Simulation summary

| compound | space group | system | method | remark | result |
|---|---|---|---|---|---|
| Ag1 Al6 Sr1 | P4/mmm | - | r²SCAN | - | V/N 21 A^3/atom |
| Ni4 P2 Zr1 | P42/mnm | - | MACE-MPA-0 (machine-learned potential) | - | V/N 12 A^3/atom |
| Ba3 O9 Ta2 Zr1 | P4/mmm | point defect S_{O} (site 2 of 4), 1 in 18 | SevenNet-l3i5 (machine-learned potential) | - | ΔE_sub 3.6 eV |
| Ge9C | - | (010) film, about 8 Å thick, with Si for the outermost Ge | GGA-PBEsol | - | average nearest-neighbour interatomic distance 2.243 Å; thickness excluding van der Waals radii 6.798 Å; nearest-neighbour separation between a substitutional atom and the host film 2.406 Å |
| Ni1 Ru1 | P3m1 | (11-20)-oriented surface, 3.9 Å film | GGA-PBEsol | - | surface energy per unit area 3.0 J/m² |
| K2CuVSe4 | Fddd | (100) surface, 5.5 Å film | GGA-PBEsol | - | electron affinity 3.7 eV |
| Al1 In1 Se3 | R3m | ultrathin sheet, 1 layer | HSEsol | - | calculated band-gap energy 1.6 eV |
| O6 Ru2 Zn1 | P42/mnm | point defect Ir_{Ru}, 1 in 8 | HSE | doubtful: the average over energy may be far from the value at the Fermi level itself, and can even change the other way | D(E) averaged from about 0.4 eV below to about 0.4 eV above EF 0.387 states/eV per atom |
| Ca5LaN4 | C2/m | (010) surface, 3.6 Å film | GGA-PBEsol | - | work function Φ 2.2 eV |
| Nb2WVS8 | Pmm2 | neutral V-on-Nb antisite (site 2 of 2), 24-atom cell | r²SCAN+D3(BJ) | doubtful: the cells may be in different spin or electronic states, so their differences needn't come from the stated change | D(E) averaged from about 0.4 eV below to about 0.4 eV above EF 0.313 states/eV per atom; net spin magnetic moment per cell 4.907 Bohr magnetons |
| Ni6In2SnSb | P-6m2 | (11-20) surface, 4.1 Å film | r²SCAN | - | work function Φ 4.5 eV |
| HfAg | - | (001) film, about 13 Å thick, with Ti for the outermost Hf | r²SCAN | doubtful | work function Φ 4.1 eV |
| Co2 Ge3 O8 | C2/m | - | HSE12s | - | effective mass of electrons 0.33 m₀ |
| Cd1 Hg4 Se1 Te4 | Imm2 | (010)-oriented surface, 6.8 Å film | GGA-PBEsol | - | ionization energy 4.9 eV |
| Al2 Au3 | Pnma | point defect Ag_{Au} (next to 6 Al and 4 Au), 1 in 24 | GGA-PBEsol | - | D(E) averaged from about 0.4 eV below to about 0.4 eV above EF 0.228 states/eV per atom |
| Nb1 Pt2 Ru1 | P4/mmm | point defect Ir_{Ru}, 1 in 8 | GGA-PBEsol | - | unit-cell parameter a 3.851 Å; cell length c 4.026 Å; mean distance between the dopant and its 12 nearest neighbours 2.774 Å; ΔV/V (per-atom volumes) 0.203 % |
| Pt1 Se1 Te1 | P3m1 | (11-20)-oriented surface, 7.9 Å film | GGA-PBEsol | - | surface energy per unit area 1.0 J/m² |
| Co1 Fe4 | Fmmm | (010)-oriented surface, 4.0 Å film | GGA-PBEsol | - | average nearest-neighbour interatomic distance 2.364 Å; film thickness (nucleus to nucleus) 1.954 Å; closest atom–atom distance 2.294 Å |
| Cl3 Rb1 | P-1 | - | PET-OMat-S (machine-learned potential) | - | bulk elastic modulus 3 GPa |
| Ir3Cu2 | R-3m | (10-11) surface, 6.9 Å film | HSE | - | work function Φ 4.9 eV |
| Hg1 Se1 Te1 Zn1 | Pm | point defect Vac_{Te}[0] (next to 3 Hg and 1 Zn), 24-atom cell, from the pure elements | LDA | doubtful: it includes the strain energy of another functional's geometry | formation enthalpy 3.1 eV |
| Pd1 Rh1 Y2 | Fm-3m | (110)-oriented surface, 9.7 Å film | GGA-PBEsol | - | D(E) averaged from about 0.2 eV below to about 0.2 eV above EF 0.559 states/eV per atom |
| Ga7 In1 Se6 Te2 | P1 | point defect Vac_{Ga}[0] (site 1 of 7), 32-atom cell | HISS | doubtful | net spin magnetic moment per cell 0.500 Bohr magnetons; maximum site-projected spin moment 0.073 Bohr magnetons |
| Ge5 Ni4 Pt4 Si3 | Cm | - | HSE12s | - | D(E) averaged from about 0.4 eV below to about 0.4 eV above EF 0.238 states/eV per atom |
| Co2 Ni1 Ta1 | R-3m | (0001)-oriented surface, 6.2 Å film | HSE | - | D(E) averaged from about 0.2 eV below to about 0.2 eV above EF 0.277 states/eV per atom; spin polarisation of the electronic states near the Fermi level 25.01 %; maximum site-projected spin moment 1.493 Bohr magnetons |
| S1 Te1 Y2 | R3m | (11-20)-oriented surface, 5.9 Å film | r²SCAN | - | D(E) averaged from about 0.2 eV below to about 0.2 eV above EF 0.566 states/eV per atom |
| Co1 Gd1 Si3 | Fmm2 | - | GGA-PBEsol | - | V/N 15 A^3/atom |
| L12 NbRu3 | Pm-3m | point defect Ni_{Ru}, 1 in 24 | r²SCAN | - | ΔE_sub -0.2 eV |
| As2 Pd8 Pt1 | C2/m | (110)-oriented surface, 11.5 Å film | MVS | - | D(E) averaged from about 0.2 eV below to about 0.2 eV above EF 0.607 states/eV per atom |
| S4 Sn1 Zr1 | P21/m | - | r²SCAN+D3(BJ) | - | effective mass of electrons 0.81 m₀ |
| F5 Mg1 Mo1 | C2/c | - | TASK | not the ground state | maximum site-projected spin moment 2.709 Bohr magnetons |
| Al1 Ti2 W1 | P4/mmm | (110)-oriented surface, 9.1 Å film | GGA-PBEsol | - | D(E) averaged from about 0.2 eV below to about 0.2 eV above EF 0.967 states/eV per atom |